Simulation summary

- clean Ru(0001), RuO4 adsorbed on a full inhibitor layer of C6H6 (bound by C6H6 → C6H6*; 2.5 per nm²), less one molecule per cell,, 1.57 nm² cell: r2SCAN+rVV10 shortest distance from the molecule's O to the surface's Ru 1.96 Å, height of the precursor's Ru above the undisturbed layer's top heavy atom 0.6 Å, net Bader charge of the adsorbed molecule -1.57 e